| compound | space group | method | result |
|---|---|---|---|
| Sc2ZrZnC | P4/mmm, #123 | r²SCAN | Sc 3d orbital occupancy per atom 1.8; normalized first moment of the occupied Sc 3d projected density of states about EF -1.54 eV; Zr 4d orbital occupancy per atom 3.1; normalized first moment of the occupied Zr 4d projected density of states about EF -1.60 eV; Zn 3d orbital occupancy per atom 9.9; normalized first moment of the occupied Zn 3d projected density of states about EF -6.29 eV |
| BaRhIn3Sn | Pmma | r²SCAN | Ba 5p orbital occupancy per atom 5.9; normalized first moment of the occupied Ba 5p projected density of states about EF -14.11 eV; Rh 4d orbital occupancy per atom 8.5; normalized first moment of the occupied Rh 4d projected density of states about EF -2.62 eV; In 5s orbital occupancy per atom 1.3; normalized first moment of the occupied In 5s projected density of states about EF -5.51 eV |
| KSnBi | P63mc, #186 | r2SCAN+rVV10 | Bi 6s orbital occupancy per atom 1.7; VBM-referenced center of mass of the occupied Bi 6s partial DOS -11.05 eV; Bi 6p orbital occupancy per atom 3.5; VBM-referenced center of mass of the occupied Bi 6p partial DOS -2.49 eV |
| BaRhGe | P21/c, #14 | r²SCAN | Ba 5p orbital occupancy per atom 6.0; normalized first moment of the occupied Ba 5p projected density of states about EF -13.81 eV; Rh 4d orbital occupancy per atom 8.6; normalized first moment of the occupied Rh 4d projected density of states about EF -2.40 eV; Ge 4s orbital occupancy per atom 1.6; normalized first moment of the occupied Ge 4s projected density of states about EF -8.66 eV |
| Pd3CuGe2 | Ibam, #72 | r²SCAN | Ge 4p orbital occupancy per atom 2.8; normalized first moment of the occupied Ge 4p projected density of states about EF -4.44 eV |
| BaSnBi | Cmcm, #63 | r2SCAN+rVV10 | Bi 6s orbital occupancy per atom 1.8; normalized first moment of the occupied Bi 6s projected density of states about EF -10.55 eV; Bi 6p orbital occupancy per atom 4.0; normalized first moment of the occupied Bi 6p projected density of states about EF -1.89 eV |
| Y2Co3NiGe4 | P-4m2 | r²SCAN | Ge 4s orbital occupancy per atom 1.4; normalized first moment of the occupied Ge 4s projected density of states about EF -9.17 eV; Ge 4p orbital occupancy per atom 3.0; normalized first moment of the occupied Ge 4p projected density of states about EF -3.50 eV |
| YSc3Cu2 | Pmc21 | r²SCAN | Y 4d orbital occupancy per atom 2.3; normalized first moment of the occupied Y 4d projected density of states about EF -1.47 eV; Sc 3d orbital occupancy per atom 1.8; normalized first moment of the occupied Sc 3d projected density of states about EF -1.24 eV; Cu 3d orbital occupancy per atom 9.7; normalized first moment of the occupied Cu 3d projected density of states about EF -3.42 eV |